Simulation summary

Compound  Space group  Theory  Result
Na2LaBiS4  C2  r2SCAN+rVV10  density 4.46 g/cc; ΔE vs. competing phases 7 meV per atom; cohesive energy (E_coh) 4.17 eV per atom
tetragonal LiYTe2  No. 122  HSEsol  average volume per atom 36 Å³/atom
orthorhombic NaOCN  No. 62  DFT (PBE)  K0 9 GPa
orthorhombic Cs2NiPt2Se4  No. 69  DD-r2SCANH with spin-orbit coupling  offset of the lowest direct gap above the band gap computed with DD-r²SCANH 0.00 eV
triclinic Sr2La2MoO8  No. 2  DFT (r2SCAN)  total magnetic moment per atom 0.0 μB/atom
KPt2Se3  R-3m  r2SCAN+rVV10  formation energy -0.7 eV per atom
tetragonal Ba2ThS6  No. 137  DFT (PBE)  total magnetic moment per atom 0.0 μB/atom
Ac4Te5S  P21/m  r2SCAN+rVV10  calculated band gap 0.8 eV